Computed values

NbVN2 (Pmm2, #25), -1.5% uniaxial strain along [100], other dimensions held
functional: MACE-MPA-0 (machine-learned potential)
strain energy: 3.733 meV per atom
tension-positive uniaxial stress: -8.285 GPa

NaMg4Sc (F-43m, #216), -1.2% uniaxial strain along [111]
functional: GGA-PBEsol
lattice constant a: 8.376 Å
density: 1.867 g cm⁻³
average distance from each atom to its closest neighbor: 3.102 Å
smallest first-neighbour distance of scandium: 3.448 Å
longest Sc–X distance (X = first-shell neighbor): 3.638 Å
mean ε_trans: 0.197 %

ordered AlSe0.5S0.5 (P-6m2, #187)
functional: PBE+D3(BJ)
calculated E_gap: 1.21 eV

ordered Ge1.5Si1.5N4 (Cc, #9), +3% biaxial strain in the (001) plane, other dimensions held
functional: GGA-PBEsol
strain energy: 29.03 meV per atom
average of the two in-plane principal stresses (tension taken as positive): 13.06 GPa

Ga3PAs2 (Imm2, #44)
functional: PBE0@PBE
calculated smallest valence-to-conduction band gap at the same k-point: 1.971 eV

w-BN, +3% biaxial strain in the (0001) plane, other dimensions held
functional: PET-MAD-S 1.6 (machine-learned potential)
strain energy: 31.87 meV per atom
average of the two in-plane principal stresses (tension taken as positive): 27.04 GPa

delta-TiH2 (Fm-3m, #225)
functional: MACE-MPA-0 (machine-learned potential)
remark: without LO-TO splitting
highest-frequency Γ mode without LO–TO splitting: 1270 1/cm

WMo2Si6 (C222, #21), +1% biaxial strain in the (010) plane
functional: GGA-PBEsol
strain energy: 4.105 meV per atom
average of the two in-plane principal stresses (tension taken as positive): 5.138 GPa

ordered Sc0.5In0.5N (P4/mmm, #123)
functional: SevenNet-l3i5+D3(BJ) (machine-learned potential)
single-crystal elastic constant C44: 93.09 GPa

Cd2SeTe (R3m)
functional: Stillinger-Weber (force field)
remark: without LO-TO splitting
highest-frequency Γ mode without LO–TO splitting: 242 1/cm

SiSe2 (P6222)
functional: PBE+D3(BJ)
lowest optical-branch frequency at the BZ center (negative for an imaginary mode): -42.87 1/cm

GaAlP2 (R3m), -3.6% biaxial strain in the (0001) plane, other dimensions held
functional: CHGNet 0.3.0 (machine-learned potential)
strain energy: 29.26 meV per atom
average of the two in-plane principal stresses (tension taken as positive): -7.124 GPa